First-principles data

formula & case & method & remark & ¹⁷O QCC (C_Q) [MHz] \\
\hline
InGaZnO4 (amorphous, low density, 4.75 g/cm³) & O atom (bonded to 2 In and 2 Zn at 1.92 to 2.46 Å), defect-free, quenched sample 2 & HSE06 on r2SCAN geometries & such values missed their lab check; a learned potential made the glass & 3.82 \\